Computed values

compound, case, theory, remark, log10 of the rate per molecule in s⁻¹ under 100 Pa of the co-reactant (200 °C), log10 of the rate per molecule in s⁻¹ under 100 Pa of the co-reactant (300 °C), log10 of the rate per molecule in s⁻¹ under 100 Pa of the co-reactant (400 °C)
the gas-phase reaction Ge(dmap)2 + H2O → Ge(OH)(dmap) + Hdmap, dmap: 1-dimethylamino-2-propoxo, transition-state theory on ωB97M-V//PBE0-D3(BJ), not checked against measurements; the barrier from the reactants' complex may be much higher, -4.2, -3.1, -2.3
the gas-phase reaction Ga(dmap) + H2O → Ga(OH) + Hdmap, dmap: 1-dimethylamino-2-propoxo, transition-state theory on CCSD(T)//PBE0-D3(BJ), not checked against measurements; the saddle lies below the separated products; the reactants first form a complex; the barrier from the reactants' complex may be much higher, 2.7, 2.6, 2.5
gas-phase reaction Y(iPr-amd)3 + H2O → Y(OH)(iPr-amd)2 + HiPr-amd, "iPr-amd: N,N'-diisopropylacetamidinato", transition-state theory on PBE0-D3(BJ), not checked against measurements; the saddle lies below the separated products; the reactants first form a complex; the barrier from the reactants' complex may be much higher, 5.9, 5.7, 5.1
gas-phase reaction Sb(NMe2)3 + HF → SbF(NMe2)2 + HNMe2, -, transition-state theory on CCSD(T)//PBE0-D3(BJ), not checked against measurements; the reactants first form a complex; the barrier from the reactants' complex may be much higher, 6.3, 5.6, 5.2
the gas-phase reaction As(OtBu)3 + NH3 → As(NH2)(OtBu)2 + tBuOH, -, transition-state theory on PBE0-D3(BJ), not checked against measurements; the barrier from the reactants' complex may be much higher, -14.0, -11.2, -9.2
the gas-phase reaction SiH2Br2 + HF → SiHFBr2 + H2, -, transition-state theory on r2SCAN-D4//PBE0-D3(BJ), not checked against measurements; the barrier from the reactants' complex may be much higher, -8.7, -6.6, -5.1
gas-phase reaction AsH2(tBu) + NH3 → AsH(tBu)(NH2) + H2, -, transition-state theory on CCSD(T)//PBE0-D3(BJ), not checked against measurements; the barrier from the reactants' complex may be much higher, -24.4, -19.8, -16.5
gas-phase reaction MoO2Br2 + SiH4 → MoO2HBr + SiH3Br, -, transition-state theory on PBE0-D3(BJ), not checked against measurements, -8.2, -6.3, -4.9
the gas-phase reaction SnCl4 + NH3 → SnCl3(NH2) + HCl, -, transition-state theory on ωB97M(2)//PBE0-D3(BJ), not checked against measurements; the saddle lies below the separated products; the barrier from the reactants' complex may be much higher, -4.0, -2.8, -1.9
gas-phase reaction Ir(EtCp)(chd) + NH3 → Ir(NH2)(chd) + EtCpH, "chd: 1,3-cyclohexadiene", transition-state theory on PBE0-D3(BJ), not checked against measurements; the saddle lies below the separated products; the barrier from the reactants' complex may be much higher, -14.7, -11.7, -9.7
gas-phase reaction IrCp(C2H4)2 + NH3 → Ir(NH2)(C2H4)2 + CpH, -, transition-state theory on ωB97M-V//PBE0-D3(BJ), not checked against measurements; the saddle lies below the separated products; the barrier from the reactants' complex may be much higher, -17.1, -13.8, -11.5
gas-phase reaction Rh(allyl)(chd) + NH3 → Rh(NH2)(chd) + propene, "chd: 1,3-cyclohexadiene", transition-state theory on CCSD(T)//PBE0-D3(BJ), not checked against measurements; the barrier from the reactants' complex may be much higher, -6.9, -5.3, -4.1
the gas-phase reaction ZnH2 + HF → ZnHF + H2, -, transition-state theory on ωB97M(2)//PBE0-D3(BJ), not checked against measurements; the barrier from the reactants' complex may be much higher, 0.4, 1.1, 1.6
gas-phase reaction AuMe3(PMe3) + H2O → AuMe2(OH)(PMe3) + CH4, -, transition-state theory on ωB97M-V//PBE0-D3(BJ), not checked against measurements; the barrier from the reactants' complex may be much higher, -12.1, -9.5, -7.7
gas-phase reaction HfCl4 + NH3 → HfCl3(NH2) + HCl, -, transition-state theory on ωB97M(2)//PBE0-D3(BJ), not checked against measurements; the saddle lies below the separated products; the barrier from the reactants' complex may be much higher, -4.9, -3.4, -2.4
gas-phase reaction Ta(OtBu)5 + H2O → Ta(OH)(OtBu)4 + tBuOH, -, transition-state theory on PBE0-D3(BJ), not checked against measurements; the saddle lies below the separated products; the reactants first form a complex; the barrier from the reactants' complex may be much higher, 3.7, 3.4, 3.1
gas-phase reaction TiCp2Cl2 + SiH4 → TiCp2HCl + SiH3Cl, -, transition-state theory on r2SCAN-D4//PBE0-D3(BJ), not checked against measurements, -10.2, -8.0, -6.4
gas-phase reaction Ir(Me-amd)(chd) + H2 → IrH(chd) + HMe-amd, "Me-amd: N,N'-dimethylacetamidinato, chd: 1,3-cyclohexadiene", transition-state theory on PBE0-D3(BJ), not checked against measurements; the saddle lies below the separated products; oxidative addition wasn't searched, -4.5, -1.9, 0.0
the gas-phase reaction B(NEt2)3 + HF → BF(NEt2)2 + HNEt2, -, transition-state theory on CCSD(T)//PBE0-D3(BJ), not checked against measurements; the barrier from the reactants' complex may be much higher, -2.4, -1.4, -0.7
the gas-phase reaction RuBr3 + SiH4 → RuHBr2 + SiH3Br, -, transition-state theory on r2SCAN-D4//PBE0-D3(BJ), not checked against measurements; oxidative addition wasn't searched, 3.4, 3.3, 3.3
gas-phase reaction Ru(EtCp)(dmpd) + NH3 → Ru(EtCp)(NH2) + Hdmpd, "dmpd: 2,4-dimethylpentadienyl", transition-state theory on ωB97M-V//PBE0-D3(BJ), not checked against measurements; the saddle lies below the separated products; the barrier from the reactants' complex may be much higher, -12.6, -8.6, -6.8
the gas-phase reaction Ru(EtCp)2 + H2 → Ru(EtCp)H + EtCpH, -, transition-state theory on ωB97M-V//PBE0-D3(BJ), not checked against measurements; the saddle lies below the separated products; oxidative addition wasn't searched, -27.1, -21.5, -17.6
gas-phase reaction CoCp(C2H4)2 + NH3 → Co(NH2)(C2H4)2 + CpH, -, transition-state theory on ωB97M(2)//ωB97M-V, not checked against measurements; far from the other functionals; the products need a change of spin; the barrier from the reactants' complex may be much higher, -36.9, -29.8, -24.8
gas-phase reaction Ge(NEtMe)4 + H2O → Ge(NEtMe)3(OH) + HNEtMe, -, transition-state theory on ωB97M(2)//PBE0-D3(BJ), not checked against measurements; the barrier from the reactants' complex may be much higher, -5.9, -4.4, -3.4